Formula & Space group & System & measured & Theory & Remark & Result \\
\hline
Al7P4As3 & R3 & - & - & PET-MAD-S 1.6 (machine-learned potential) & - & E$_f$ -0.68 eV per atom \\
CaS$_5$Sr$_4$(100) surface & I4/mmm & 8.4 Å thick layer & - & BLYP & - & ionisation energy 4.02 eV \\
double perovskite La$_2$LiO$_6$Re & - & neutral vacancy on the rhenium sublattice, supercell size: 40 atoms & - & r2SCAN+D3(BJ) & - & net spin magnetization integrated over the cell 1 Bohr magnetons; largest atomic spin magnetic moment 0.204 Bohr magnetons \\
Ag$_2$AlBa(10-10) surface & P6$_3$/mmc & 4.0 Å thick layer & - & DFT-r2SCAN & - & vacuum work function 3.39 eV \\
WSnS4 & C2/m & sheet, 1 layer & - & rev-vdW-DF2 & - & electronic DOS in a window of about ±0.2 eV centered on the Fermi energy 0.334 states/eV per atom \\
AsGe$_2$Ni$_9$ & P4/mmm & bismuth substituting for germanium, 1/8 substitution & - & DFT-HSE06 & doubtful: the average over energy may be far from the value at the Fermi level itself, and can even change the other way & electronic DOS in a window of about ±0.4 eV centered on the Fermi energy 0.349 states/eV per atom \\
Al$_4$Ca$_2$CuPt$_3$ & P-4m2 & neutral calcium-on-platinum antisite (4-fold site), supercell size: 30 atoms & - & DFT-r2SCAN & - & electronic DOS in a window of about ±0.4 eV centered on the Fermi energy 0.466 states/eV per atom \\
La$_2$Mg$_2$NSb$_2$(100) surface & I4/mmm & 9.1 Å thick layer & - & DFT-r2SCAN & - & average nearest-neighbor distance 2.474 angstrom; distance between the top and bottom atomic planes of the slab 7.090 angstrom; shortest interatomic distance 2.111 angstrom \\
CoNiSn4 & R-3m & (11-20) surface, 6.5 Å film & - & r2SCAN+rVV10 & - & vacuum work function 4.55 eV \\
AlC$_2$SbZr$_4$(11-20) surface & P-6m2 & 6.7 Å thick layer & - & DFT-r2SCAN & - & surface energy γ 1.78 J/m² \\
orthorhombic LaO$_4$Ta & - & yttrium substituting for tantalum, 1/4 substitution & - & DFT-HSE06 & - & a 3.942 angstrom; b-axis lattice constant 14.62 angstrom; unit-cell parameter c 5.841 angstrom; ⟨d$_{NN}$⟩ (dopant site, 6-fold coordination) 2.247 angstrom; ΔV/V (per-atom volumes) 2.339 % \\
CHf$_2$Sn(11-20) surface & R3m & 8.2 Å thick layer & - & DFT (LDA) & - & calculated band gap 0.00 eV \\
TaFeGe & P63mc & (11-20) surface, 4.1 Å film & - & DFT-PBEsol & - & calculated band gap 0.00 eV \\
Mg$_6$Pd$_5$Sn(001) surface & Immm & 13.3 Å thick layer & - & r2SCAN+D3(BJ)-ATM & - & vacuum work function 4.06 eV \\
Au$_5$Cu$_4$Mg & P4/mmm & neutral vacancy on the magnesium sublattice, 40-atom supercell, elemental reference states & - & DFT-PBEsol & - & ΔE$_f$ 2.04 eV \\
CSn$_3$Zr$_5$ & P6$_3$/mcm & neutral vacancy on the zirconium sublattice (17-fold site), 36-atom supercell, elemental reference states & - & r2SCAN+SOC & doubtful: it includes the strain energy of another functional's geometry & ΔE$_f$ 4.14 eV \\
Ag$_4$S$_3$Sr$_2$Te & Amm2 & - & - & DFT-PBEsol & doubtful: it relaxed to a cell whose proportions differ from the given one's by over 8% & volume per atom 22.1 Å3/atom \\
AlCr$_4$ & - & thin film exposing the (110) face, approx. thickness: 9 Å, orientation: {310} (parent cubic basis), substitution: Mo for outermost Cr & - & SOGGA & - & electronic DOS in a window of about ±0.2 eV centered on the Fermi energy 0.801 states/eV per atom \\
Fr2ZnTe2 & C2/c & neutral H interstitial, 30-atom cell, from the pure elements & - & DFT-r2SCAN & - & ΔE$_f$ 2.00 eV \\
GeSiZr$_4$(101) surface & P4/mcc & 4.1 Å thick layer & - & DFT-PBEsol & - & surface energy γ 2.07 J/m² \\
Sc$_3$Sn$_2$Zn$_4$ & P-62m & - & - & DFT-HSE06 & - & calculated band gap 0.00 eV \\
TaMo2ReSe8 & Pmm2 & - & - & MS-B86bl & doubtful: it includes the strain energy of another functional's geometry & E$_f$ -0.49 eV per atom \\
SrMgAg5 & - & (100) film, about 7 Å thick, with Cu for the outermost Ag & - & DFT-PBEsol & - & vacuum work function 4.01 eV \\
Ruddlesden-Popper Fe$_2$O$_6$Sr$_3$(101) surface & - & 11.2 Å thick layer & - & MS-PBEl & not the ground state; doubtful: it includes the strain energy of another functional's geometry & surface energy γ 0.65 J/m² \\
AlHf$_2$Pt$_2$Sb & I-42d & - & - & N12 & - & CBM effective mass 0.72 m_0 \\
MnS$_2$ & R-3m & - & MnS2 (Pa-3): ordered moment 5 μB (for Mn, 4.2 K) & rVV10 & - & electronic DOS in a window of about ±0.2 eV centered on the Fermi energy 0.287 states/eV per atom; average band velocity magnitude at E$_F$ 1.989 10⁵ m/s; spin polarization near the Fermi level -19.94 %; largest atomic spin magnetic moment 2.859 Bohr magnetons; magnetocrystalline anisotropy energy (positive for an easy axis) -0.004 meV/atom; MAE per unit volume (positive for easy-axis anisotropy) -0.030 MJ/m³ \\
CN$_2$Zr$_6$ & P-31m & neutral vacancy on the zirconium sublattice, supercell size: 27 atoms & - & DFT-r2SCAN & - & mean radial displacement of the defect's first coordination shell (positive outward) 0.141 angstrom; maximum change in position of a host atom 0.164 angstrom \\
Al2PAs & R-3m & neutral As-on-Al antisite (next to 6 As), 32-atom cell, from the pure elements & - & r2SCAN+SOC & doubtful: it includes the strain energy of another functional's geometry & ΔE$_f$ 1.06 eV \\
Nb$_3$Si$_2$ & P4/mbm & cadmium substituting for niobium (4-fold site), 1/18 substitution & - & DFT-HSE06 & - & electronic DOS in a window of about ±0.4 eV centered on the Fermi energy 0.372 states/eV per atom \\
Cd$_3$Se$_4$Sn & P4/mmm & neutral vacancy on the tin sublattice, supercell size: 32 atoms & - & DFT-r2SCAN & - & mean radial displacement of the defect's first coordination shell (positive outward) 0.053 angstrom; maximum change in position of a host atom 0.145 angstrom \\
CuMg$_5$ & P-62m & - & - & TM & - & electronic DOS in a window of about ±0.2 eV centered on the Fermi energy 0.284 states/eV per atom \\
AuIn$_3$Sr$_2$ & Cm & - & - & PBEsol+D3(BJ) & - & electronic DOS in a window of about ±0.2 eV centered on the Fermi energy 0.489 states/eV per atom \\